Computed values

- Ga1 Sb1 (#216), carbon on the antimony sublattice at the Sb-core 90° Shockley partial dislocation, Burgers vector 1/6⟨112⟩, line along ⟨110⟩, glide plane (111), core structure: glide set, with the double-period reconstruction, one defect per 17.3 Å of line: HSE06 on r2SCAN geometries (remark: the same calculation in r2SCAN missed its lab check in Si; includes the potential of a charged line, which depends on the cell; an electronic state is unsure) Eb to the dislocation (q = -1, Eb > 0 attractive) 0.98 eV
- As1 Ga1 (#216), Bi dopant on the As sublattice at the Ga-core Lomer dislocation (pure edge), Burgers vector 1/2⟨110⟩, line along ⟨110⟩, glide plane (001), core structure: 5/7 ring, one defect per 16.0 Å of line: dielectric-dependent r2SCAN hybrid on r2SCAN geometries (remark: the same calculation in r2SCAN missed its lab check in Si; the crystal between the cell's cores is strongly sheared) Eb to the dislocation (q = 0, Eb > 0 attractive) 1.11 eV
- Si (#227), interstitial Hf in the core of the full 60° dislocation, Burgers vector 1/2⟨110⟩, line along ⟨110⟩, glide plane (111), core structure: glide set, with a 5/7 ring and its core atoms paired along the line, one defect per 15.4 Å of line: r2SCAN (remark: this method missed its lab check; the clean dislocation would itself be charged) Eb to the dislocation (q = +1, Eb > 0 attractive) 1.39 eV
- In1 P1 (#216), O interstitial at the P-core 30° Shockley partial dislocation, Burgers vector 1/6⟨112⟩, line along ⟨110⟩, glide plane (111), core structure: glide set, with its core atoms paired along the line, one defect per 16.7 Å of line: dielectric-dependent r2SCAN hybrid on r2SCAN geometries (remark: the same calculation in r2SCAN missed its lab check in Si) Eb to the dislocation (q = 0, Eb > 0 attractive) 0.90 eV
- Ga1 P1 (#216), Ga-site In at a perfect (undissociated) screw dislocation, Burgers vector 1/2⟨110⟩, line along ⟨110⟩, core structure: glide set, reconstructed with a double period, one defect per 15.4 Å of line: r2SCAN (remark: this method missed its lab check in Si) Eb to the dislocation (q = 0, Eb > 0 attractive) 0.33 eV
- Al1 As1 (#216), Mn_Al substitutional defect in the Al core of a 60° full dislocation, Burgers vector 1/2⟨110⟩, line along ⟨110⟩, glide plane (111), core structure: glide set, with a 5/7 ring and a single period, one defect per 16.1 Å of line: dielectric-dependent r2SCAN hybrid on r2SCAN geometries (remark: the same calculation in r2SCAN missed its lab check in Si; includes the potential of a charged line, which depends on the cell) Eb to the dislocation (q = -1, Eb > 0 attractive) 0.65 eV
- SiC (F-43m), Nb on Si's site at the Si core of the 30° Shockley partial, Burgers vector 1/6⟨112⟩, line along ⟨110⟩, glide plane (111), core structure: glide set, with its core atoms paired along the line, one defect per 12.3 Å of line: HSE06 on r2SCAN geometries (remark: the same calculation in r2SCAN missed its lab check in Si) Eb to the dislocation (q = +1, Eb > 0 attractive) 0.71 eV
- Ga1 N1 (#186), Ni substituting for Ga at an undissociated basal screw dislocation, Burgers vector 1/3⟨11-20⟩, line along ⟨11-20⟩, core structure: shuffle set, in the middle of a six-membered ring, one defect per 12.7 Å of line: HSE06 on r2SCAN geometries (remark: the same calculation in r2SCAN missed its lab check in Si) binding energy to the dislocation (positive = attractive) at a Fermi level 0.16 eV above the VBM 1.66 eV, binding energy to the dislocation (positive = attractive) at a Fermi level 2.98 eV above the VBM 0.91 eV